Calculated properties

compound & system & method & remark & SAM formation energy per molecule vs the unfunctionalized surface and gas-phase precursor (negative if exothermic) [eV] & area-normalized reaction energy with respect to the uncoated substrate and the vapor (negative values favorable) [eV/nm²] \\
\hline
bare monoclinic HfO2(001) substrate & ordered monolayer of the thiol C11H25NS (R-SH → RS* + H*, R = 11-aminoundecyl, H* on a surface anion), 2.53 molecules per square nanometre, with 2 in the computational cell & rev-vdW-DF2 & not checked against measurements; the surface may rebuild to a lower form & -2.41 & -6.1 \\